Simulation summary

Within r2SCAN, the Mössbauer signal from 119Sn nuclei in Mg-Ir-Sn compound Mg₄IrSn (space group P1̄) is found to have a Sn isomer shift relative to CaSnO₃ or SnO₂ of 2.07 mm/s, a Sn quadrupole splitting of -0.80 mm/s, an electric field gradient Vzz at Sn of 9.18 ×10²¹ V/m² and an asymmetry parameter of the electric field gradient at Sn of 0.54. The Mössbauer signal from 119Sn nuclei in Mg-Ir-Sn compound Mg₃Ir₄Sn (space group Pmmm) was studied in r2SCAN, where its Sn isomer shift relative to CaSnO₃ or SnO₂ equals 1.05 mm/s, its Sn quadrupole splitting equals -0.47 mm/s, its electric field gradient Vzz at Sn equals 5.49 ×10²¹ V/m² and its asymmetry parameter of the electric field gradient at Sn equals 0.43. The Mössbauer signal from 119Sn nuclei in AsC₂SnV₄ (space group P6̄m2) was studied in r2SCAN, where its Sn isomer shift relative to CaSnO₃ or SnO₂ equals 1.99 mm/s, its Sn quadrupole splitting equals 2.28 mm/s, its electric field gradient Vzz at Sn equals -27.5 ×10²¹ V/m² and its asymmetry parameter of the electric field gradient at Sn equals 0.00. The Mössbauer signal from 119Sn nuclei in Sr-Mg-Zn-Sn compound SrMgZnSn₂ (space group I4̄m2) was studied in r2SCAN, where its Sn isomer shift relative to CaSnO₃ or SnO₂ equals 1.90 mm/s, its Sn quadrupole splitting equals 1.54 mm/s, its electric field gradient Vzz at Sn equals -17.0 ×10²¹ V/m² and its asymmetry parameter of the electric field gradient at Sn equals 0.77. Within r2SCAN, the Mössbauer signal from 119Sn nuclei in barium palladium tin sulfide (BaPd₂SnS₄) (space group C2) is found to have a Sn isomer shift relative to CaSnO₃ or SnO₂ of 1.49 mm/s, a Sn quadrupole splitting of -1.01 mm/s, an electric field gradient Vzz at Sn of 10.9 ×10²¹ V/m² and an asymmetry parameter of the electric field gradient at Sn of 0.87. Within r2SCAN, the 119Sn Mössbauer spectrum of U2SnN2 (space group I4/mmm) is found to have a Sn isomer shift relative to CaSnO₃ or SnO₂ of 2.10 mm/s, a Sn quadrupole splitting of 1.10 mm/s, an electric field gradient Vzz at Sn of -13.3 ×10²¹ V/m² and an asymmetry parameter of the electric field gradient at Sn of 0.00. Within r2SCAN, the Mössbauer signal from 119Sn nuclei in barium zirconium tin oxide (Ba₃ZrSn₂O₉) (space group P3̄m1) is found to have a Sn isomer shift relative to CaSnO₃ or SnO₂ of 0.06 mm/s, a Sn quadrupole splitting of -0.02 mm/s, an electric field gradient Vzz at Sn of 0.23 ×10²¹ V/m² and an asymmetry parameter of the electric field gradient at Sn of 0.00. Within r²SCAN+rVV10, the 119Sn Mössbauer spectrum of SrSnSe2 (space group P4/mmm) is found to have a Sn isomer shift relative to CaSnO₃ or SnO₂ of 3.74 mm/s, a Sn quadrupole splitting of 0.01 mm/s, an electric field gradient Vzz at Sn of -0.14 ×10²¹ V/m² and an asymmetry parameter of the electric field gradient at Sn of 0.00. The 119Sn Mössbauer spectrum of SnOF2 (space group Pca21) was studied in r²SCAN+rVV10, where its Sn isomer shift relative to CaSnO₃ or SnO₂ equals 0.00 mm/s, its Sn quadrupole splitting equals 1.29 mm/s, its electric field gradient Vzz at Sn equals -15.1 ×10²¹ V/m² and its asymmetry parameter of the electric field gradient at Sn equals 0.46. Within r²SCAN+rVV10, the Mössbauer signal from 119Sn nuclei in Cu₂MnSe₃SnTe (space group Cm) is found to have a Sn isomer shift relative to CaSnO₃ or SnO₂ of 1.97 mm/s, a Sn quadrupole splitting of 0.24 mm/s, an electric field gradient Vzz at Sn of -2.87 ×10²¹ V/m² and an asymmetry parameter of the electric field gradient at Sn of 0.27. Within r2SCAN, the Mössbauer signal from 119Sn nuclei in Sr-Pt-Sn compound Sr₃Pt₈Sn (space group R3m) is found to have a Sn isomer shift relative to CaSnO₃ or SnO₂ of 2.69 mm/s, a Sn quadrupole splitting of 0.49 mm/s, an electric field gradient Vzz at Sn of -5.93 ×10²¹ V/m² and an asymmetry parameter of the electric field gradient at Sn of 0.00. Within r²SCAN+rVV10, the Mössbauer signal from 119Sn nuclei in lithium lead tin chloride (Li₂PbSnCl₆) (space group R3) is found to have a Sn isomer shift relative to CaSnO₃ or SnO₂ of 4.11 mm/s, a Sn quadrupole splitting of 0.55 mm/s, an electric field gradient Vzz at Sn of -6.62 ×10²¹ V/m² and an asymmetry parameter of the electric field gradient at Sn of 0.00. Within r2SCAN, the Mössbauer signal from 119Sn nuclei in silver cobalt tin selenide (Ag₂CoSn₃Se₈) (space group R3̄m) is found to have a Sn isomer shift relative to CaSnO₃ or SnO₂ of 1.66 mm/s, a Sn quadrupole splitting of 0.34 mm/s, an electric field gradient Vzz at Sn of -3.89 ×10²¹ V/m² and an asymmetry parameter of the electric field gradient at Sn of 0.62. Within r2SCAN, the Mössbauer signal from 119Sn nuclei in Nb-Ga-Sn compound Nb₁₂Ga₃Sn (space group Pmmm) is found to have a Sn isomer shift relative to CaSnO₃ or SnO₂ of 1.42 mm/s, a Sn quadrupole splitting of -0.23 mm/s, an electric field gradient Vzz at Sn of 2.53 ×10²¹ V/m² and an asymmetry parameter of the electric field gradient at Sn of 0.69. Within r²SCAN+rVV10, the 119Sn Mössbauer spectrum of Ba2PdSn (space group R3m) is found to have a Sn isomer shift relative to CaSnO₃ or SnO₂ of 1.91 mm/s, a Sn quadrupole splitting of 0.16 mm/s, an electric field gradient Vzz at Sn of -1.93 ×10²¹ V/m² and an asymmetry parameter of the electric field gradient at Sn of 0.00. Within r2SCAN, the Mössbauer signal from 119Sn nuclei in strontium iridium tin antimonide (SrIr₂SnSb) (space group P4/nmm) is found to have a Sn isomer shift relative to CaSnO₃ or SnO₂ of 1.57 mm/s, a Sn quadrupole splitting of 0.74 mm/s, an electric field gradient Vzz at Sn of -8.92 ×10²¹ V/m² and an asymmetry parameter of the electric field gradient at Sn of 0.00. The Mössbauer signal from 119Sn nuclei in yttrium tin sulfide (Y₃SnS₂) (space group P3̄m1) was studied in r2SCAN, where its Sn isomer shift relative to CaSnO₃ or SnO₂ equals 2.00 mm/s, its Sn quadrupole splitting equals 1.34 mm/s, its electric field gradient Vzz at Sn equals -16.2 ×10²¹ V/m² and its asymmetry parameter of the electric field gradient at Sn equals 0.00. The 119Sn Mössbauer spectrum of SnF4 (space group I41/a) was studied in r2SCAN, where its Sn isomer shift relative to CaSnO₃ or SnO₂ equals -0.37 mm/s, its Sn quadrupole splitting equals -0.31 mm/s, its electric field gradient Vzz at Sn equals 3.72 ×10²¹ V/m² and its asymmetry parameter of the electric field gradient at Sn equals 0.00. The Mössbauer signal from 119Sn nuclei in Ca-Ir-In-Sn compound CaIrInSn (space group Cmc2₁) was studied in r2SCAN, where its Sn isomer shift relative to CaSnO₃ or SnO₂ equals 1.72 mm/s, its Sn quadrupole splitting equals -1.11 mm/s, its electric field gradient Vzz at Sn equals 13.4 ×10²¹ V/m² and its asymmetry parameter of the electric field gradient at Sn equals 0.10. Within r2SCAN, the Mössbauer signal from 119Sn nuclei in lanthanum tin fluoride (LaSnF₅) (space group C2/c) is found to have a Sn isomer shift relative to CaSnO₃ or SnO₂ of 3.38 mm/s, a Sn quadrupole splitting of 1.62 mm/s, an electric field gradient Vzz at Sn of -19.0 ×10²¹ V/m² and an asymmetry parameter of the electric field gradient at Sn of 0.39. The Mössbauer signal from 119Sn nuclei in silver tin phosphide (Ag₄SnP₁₀) (space group R3m) was studied in r2SCAN, where its Sn isomer shift relative to CaSnO₃ or SnO₂ equals 2.23 mm/s, its Sn quadrupole splitting equals 0.97 mm/s, its electric field gradient Vzz at Sn equals -11.8 ×10²¹ V/m² and its asymmetry parameter of the electric field gradient at Sn equals 0.00. Within r2SCAN, the Mössbauer signal from 119Sn nuclei in lithium nickel tin oxide (Li₄Ni₃SnO₈) (space group C2/m) is found to have a Sn isomer shift relative to CaSnO₃ or SnO₂ of 0.27 mm/s, a Sn quadrupole splitting of 0.42 mm/s, an electric field gradient Vzz at Sn of -4.98 ×10²¹ V/m² and an asymmetry parameter of the electric field gradient at Sn of 0.22. Within r2SCAN, the Mössbauer signal from 119Sn nuclei in Ta-Fe-Ni-Sn compound Ta₂FeNiSn₂ (space group I4̄2d) is found to have a Sn isomer shift relative to CaSnO₃ or SnO₂ of 1.37 mm/s, a Sn quadrupole splitting of 0.26 mm/s, an electric field gradient Vzz at Sn of -2.76 ×10²¹ V/m² and an asymmetry parameter of the electric field gradient at Sn of 0.90. The Mössbauer signal from 119Sn nuclei in actinium tin hydride (AcSnH) (space group Cmcm) was studied in r2SCAN, where its Sn isomer shift relative to CaSnO₃ or SnO₂ equals 1.98 mm/s, its Sn quadrupole splitting equals 1.42 mm/s, its electric field gradient Vzz at Sn equals -16.7 ×10²¹ V/m² and its asymmetry parameter of the electric field gradient at Sn equals 0.44.